Calculations on the addition channel of the gas-phase WO2Cl2 + HBr reaction leading to WO(OH)BrCl2 with transition-state theory with Eckart tunneling on r²SCAN-D4//ωB97X-D3(BJ) (remark: not checked against measurements; part of the path wasn't followed, so the barrier may be higher; may be far slower at low pressure) yield a log₁₀ of the rate coefficient in cm³ molecule⁻¹ s⁻¹ at 100 °C in the high-pressure limit of -16.5, a log₁₀ of the rate coefficient in cm³ molecule⁻¹ s⁻¹ at 200 °C in the high-pressure limit of -15.9, a log₁₀ of the rate coefficient in cm³ molecule⁻¹ s⁻¹ at 300 °C in the high-pressure limit of -15.5 and a log₁₀ of the rate coefficient in cm³ molecule⁻¹ s⁻¹ at 400 °C in the high-pressure limit of -15.1.
With transition-state theory with Eckart tunneling on PBE0-D3(BJ)//ωB97X-D3(BJ), we obtain for the gas-phase ligand exchange Rh(C2H4)2(acac) + Si2H6 → RhH(C2H4)2 + CH3C(O)CHC(CH3)OSiH2SiH3 (acac: acetylacetonate) (remark: not checked against measurements) a log₁₀ of the rate coefficient in cm³ molecule⁻¹ s⁻¹ at 100 °C in the high-pressure limit of -26.0, a log₁₀ of the rate coefficient in cm³ molecule⁻¹ s⁻¹ at 200 °C in the high-pressure limit of -23.6, a log₁₀ of the rate coefficient in cm³ molecule⁻¹ s⁻¹ at 300 °C in the high-pressure limit of -22.1 and a log₁₀ of the rate coefficient in cm³ molecule⁻¹ s⁻¹ at 400 °C in the high-pressure limit of -20.9.
Calculations on the gas-phase abstraction Ru(acac)2(CO)2 + OH → Ru(CH3C(O)CHC(CH2)O)(acac)(CO)2 + H2O (acac: acetylacetonate) with transition-state theory with Eckart tunneling on ωB97M-V//ωB97X-D3(BJ) (remark: not checked against measurements; overstated, as the saddle lies below the reactants) yield a log₁₀ of the rate coefficient in cm³ molecule⁻¹ s⁻¹ at 100 °C in the high-pressure limit of -12.8, a log₁₀ of the rate coefficient in cm³ molecule⁻¹ s⁻¹ at 200 °C in the high-pressure limit of -12.9, a log₁₀ of the rate coefficient in cm³ molecule⁻¹ s⁻¹ at 300 °C in the high-pressure limit of -13.0 and a log₁₀ of the rate coefficient in cm³ molecule⁻¹ s⁻¹ at 400 °C in the high-pressure limit of -13.0.
With transition-state theory with Eckart tunneling on r²SCAN-D4//ωB97X-D3(BJ), we obtain for the gas-phase insertion HfF4 + SiHCl → Hf(SiHClF)F3 (remark: the same calculation in ωB97M-V missed its lab check on rates; in ωB97M-V at 300 °C it's limited by collisions, so only an upper bound; overstated, as the saddle lies below the reactants; may be far slower at low pressure) a log₁₀ of the rate coefficient in cm³ molecule⁻¹ s⁻¹ at 100 °C in the high-pressure limit of -9.5, a log₁₀ of the rate coefficient in cm³ molecule⁻¹ s⁻¹ at 200 °C in the high-pressure limit of -9.5, a log₁₀ of the rate coefficient in cm³ molecule⁻¹ s⁻¹ at 300 °C in the high-pressure limit of -9.4 and a log₁₀ of the rate coefficient in cm³ molecule⁻¹ s⁻¹ at 400 °C in the high-pressure limit of -9.4.
Calculations on the gas-phase protolysis TaH3Cp2 + HCOOH → TaH2(HCOO)Cp2 + H2 with transition-state theory with Eckart tunneling on PBE0-D3(BJ)//ωB97X-D3(BJ) (remark: the same calculation in ωB97M-V missed its lab check on rates) yield a log₁₀ of the rate coefficient in cm³ molecule⁻¹ s⁻¹ at 100 °C in the high-pressure limit of -27.4, a log₁₀ of the rate coefficient in cm³ molecule⁻¹ s⁻¹ at 200 °C in the high-pressure limit of -24.7, a log₁₀ of the rate coefficient in cm³ molecule⁻¹ s⁻¹ at 300 °C in the high-pressure limit of -22.9 and a log₁₀ of the rate coefficient in cm³ molecule⁻¹ s⁻¹ at 400 °C in the high-pressure limit of -21.6.
With transition-state theory with Eckart tunneling on r²SCAN-D4//ωB97X-D3(BJ), we obtain for the gas-phase protolysis Ga(CH3)2I + HI → Ga(CH3)I2 + CH4 (remark: the same calculation in ωB97M-V missed its lab check on rates) a log₁₀ of the rate coefficient in cm³ molecule⁻¹ s⁻¹ at 100 °C in the high-pressure limit of -16.1, a log₁₀ of the rate coefficient in cm³ molecule⁻¹ s⁻¹ at 200 °C in the high-pressure limit of -15.5, a log₁₀ of the rate coefficient in cm³ molecule⁻¹ s⁻¹ at 300 °C in the high-pressure limit of -15.0 and a log₁₀ of the rate coefficient in cm³ molecule⁻¹ s⁻¹ at 400 °C in the high-pressure limit of -14.7.
Calculations on the gas-phase reaction MoO2(acac)2 + SiH3NHSiH3 → MoO(N(SiH3)2)(acac)2(OH) (second reactant: a molecular model of an imide bridge; surface modeled: silicon nitride; acac: acetylacetonate) with transition-state theory with Eckart tunneling on PW6B95-D3(BJ)//ωB97X-D3(BJ) (remark: not checked against measurements; part of the path wasn't followed, so the barrier may be higher) yield a log₁₀ of the rate coefficient in cm³ molecule⁻¹ s⁻¹ at 100 °C in the high-pressure limit of -32.9, a log₁₀ of the rate coefficient in cm³ molecule⁻¹ s⁻¹ at 200 °C in the high-pressure limit of -29.6, a log₁₀ of the rate coefficient in cm³ molecule⁻¹ s⁻¹ at 300 °C in the high-pressure limit of -27.3 and a log₁₀ of the rate coefficient in cm³ molecule⁻¹ s⁻¹ at 400 °C in the high-pressure limit of -25.7.
With transition-state theory with Eckart tunneling on r²SCAN-D4//ωB97X-D3(BJ), we obtain for the gas-phase oxidative addition Ru(Me-amd)2(CO) + N2H4 → Ru(Me-amd)2(NH2)2(CO) (Me-amd: N,N'-dimethylacetamidinate) (remark: the same calculation in ωB97M-V missed its lab check on rates; spin-contaminated; may be far slower at low pressure) a log₁₀ of the rate coefficient in cm³ molecule⁻¹ s⁻¹ at 100 °C in the high-pressure limit of -29.0, a log₁₀ of the rate coefficient in cm³ molecule⁻¹ s⁻¹ at 200 °C in the high-pressure limit of -26.1, a log₁₀ of the rate coefficient in cm³ molecule⁻¹ s⁻¹ at 300 °C in the high-pressure limit of -24.0 and a log₁₀ of the rate coefficient in cm³ molecule⁻¹ s⁻¹ at 400 °C in the high-pressure limit of -22.5.
Calculations on the gas-phase ligand exchange Ti(N(CH3)2)2Cl2 + SiH3N(CH3)2 → Ti(N(CH3)2)3Cl + SiH3Cl with transition-state theory with Eckart tunneling on PBE0-D3(BJ)//ωB97X-D3(BJ) (remark: not checked against measurements) yield a log₁₀ of the rate coefficient in cm³ molecule⁻¹ s⁻¹ at 100 °C in the high-pressure limit of -25.2, a log₁₀ of the rate coefficient in cm³ molecule⁻¹ s⁻¹ at 200 °C in the high-pressure limit of -23.5, a log₁₀ of the rate coefficient in cm³ molecule⁻¹ s⁻¹ at 300 °C in the high-pressure limit of -22.3 and a log₁₀ of the rate coefficient in cm³ molecule⁻¹ s⁻¹ at 400 °C in the high-pressure limit of -21.5.
Calculations on the gas-phase protolysis WBr5 + CH3OH → W(CH3O)Br4 + HBr with transition-state theory with Eckart tunneling on ωB97M-V//ωB97X-D3(BJ) (remark: this method missed its lab check on rates; strong spin-orbit coupling is left out) yield a log₁₀ of the rate coefficient in cm³ molecule⁻¹ s⁻¹ at 100 °C in the high-pressure limit of -14.3, a log₁₀ of the rate coefficient in cm³ molecule⁻¹ s⁻¹ at 200 °C in the high-pressure limit of -14.3, a log₁₀ of the rate coefficient in cm³ molecule⁻¹ s⁻¹ at 300 °C in the high-pressure limit of -14.3 and a log₁₀ of the rate coefficient in cm³ molecule⁻¹ s⁻¹ at 400 °C in the high-pressure limit of -14.3.
Calculations on the formation of VOCl2 and CH3Cl from VOCl3 and CH3 via gas-phase abstraction with transition-state theory with Eckart tunneling on CCSD(T)//ωB97X-D3(BJ) (remark: not checked against measurements; its basis overbinds saddles with such heavy atoms, so the barrier is probably too low) yield a log₁₀ of the rate coefficient in cm³ molecule⁻¹ s⁻¹ at 100 °C in the high-pressure limit of -15.6, a log₁₀ of the rate coefficient in cm³ molecule⁻¹ s⁻¹ at 200 °C in the high-pressure limit of -14.8, a log₁₀ of the rate coefficient in cm³ molecule⁻¹ s⁻¹ at 300 °C in the high-pressure limit of -14.3 and a log₁₀ of the rate coefficient in cm³ molecule⁻¹ s⁻¹ at 400 °C in the high-pressure limit of -14.0.
Calculations on the gas-phase oxygen transfer Ir(hfac)(CO)2 + N2O → IrO(hfac)(CO)2 + N2 (hfac: hexafluoroacetylacetonate) with transition-state theory with Eckart tunneling on ωB97M-V//ωB97X-D3(BJ) (remark: this method missed its lab check on rates; a far lower saddle may exist) yield a log₁₀ of the rate coefficient in cm³ molecule⁻¹ s⁻¹ at 100 °C in the high-pressure limit of -38.7, a log₁₀ of the rate coefficient in cm³ molecule⁻¹ s⁻¹ at 200 °C in the high-pressure limit of -33.3, a log₁₀ of the rate coefficient in cm³ molecule⁻¹ s⁻¹ at 300 °C in the high-pressure limit of -29.8 and a log₁₀ of the rate coefficient in cm³ molecule⁻¹ s⁻¹ at 400 °C in the high-pressure limit of -27.3.
Calculations on the formation of SiH2Cl and GeH3Cl from SiH2Cl2 and GeH3 via gas-phase abstraction with transition-state theory with Eckart tunneling on ωB97M-V//ωB97X-D3(BJ) yield a log₁₀ of the rate coefficient in cm³ molecule⁻¹ s⁻¹ at 100 °C in the high-pressure limit of -27.8, a log₁₀ of the rate coefficient in cm³ molecule⁻¹ s⁻¹ at 200 °C in the high-pressure limit of -24.7, a log₁₀ of the rate coefficient in cm³ molecule⁻¹ s⁻¹ at 300 °C in the high-pressure limit of -22.7 and a log₁₀ of the rate coefficient in cm³ molecule⁻¹ s⁻¹ at 400 °C in the high-pressure limit of -21.3.
With transition-state theory with Eckart tunneling on PBE0-D3(BJ)//ωB97X-D3(BJ), we obtain for the gas-phase protolysis W(CH3)4(OH)2 + H2O → W(CH3)3(OH)3 + CH4 (remark: the same calculation in ωB97M-V missed its lab check on rates) a log₁₀ of the rate coefficient in cm³ molecule⁻¹ s⁻¹ at 100 °C in the high-pressure limit of -22.1, a log₁₀ of the rate coefficient in cm³ molecule⁻¹ s⁻¹ at 200 °C in the high-pressure limit of -20.5, a log₁₀ of the rate coefficient in cm³ molecule⁻¹ s⁻¹ at 300 °C in the high-pressure limit of -19.4 and a log₁₀ of the rate coefficient in cm³ molecule⁻¹ s⁻¹ at 400 °C in the high-pressure limit of -18.5.
Calculations on the gas-phase ligand-exchange reaction Ti(CH3)Cl3 + SiH2Cl2 → TiH(CH3)Cl2 + SiHCl3 with transition-state theory with Eckart tunneling on PBE0-D3(BJ)//ωB97X-D3(BJ) (remark: not checked against measurements) yield a log₁₀ of the rate coefficient in cm³ molecule⁻¹ s⁻¹ at 100 °C in the high-pressure limit of -30.1, a log₁₀ of the rate coefficient in cm³ molecule⁻¹ s⁻¹ at 200 °C in the high-pressure limit of -26.9, a log₁₀ of the rate coefficient in cm³ molecule⁻¹ s⁻¹ at 300 °C in the high-pressure limit of -24.8 and a log₁₀ of the rate coefficient in cm³ molecule⁻¹ s⁻¹ at 400 °C in the high-pressure limit of -23.3.
With transition-state theory with Eckart tunneling on PW6B95-D3(BJ)//ωB97X-D3(BJ), we obtain for the gas-phase protolysis Cu(dmap)2 + (CH3)2NNH2 → Cu(CH3N(CH3)NH)(dmap) + Hdmap (Hdmap: 1-dimethylamino-2-propanol, dmap: 1-dimethylamino-2-propoxide) (remark: the same calculation in ωB97M-V missed its lab check on rates) a log₁₀ of the rate coefficient in cm³ molecule⁻¹ s⁻¹ at 100 °C in the high-pressure limit of -19.9, a log₁₀ of the rate coefficient in cm³ molecule⁻¹ s⁻¹ at 200 °C in the high-pressure limit of -19.1, a log₁₀ of the rate coefficient in cm³ molecule⁻¹ s⁻¹ at 300 °C in the high-pressure limit of -18.6 and a log₁₀ of the rate coefficient in cm³ molecule⁻¹ s⁻¹ at 400 °C in the high-pressure limit of -18.3.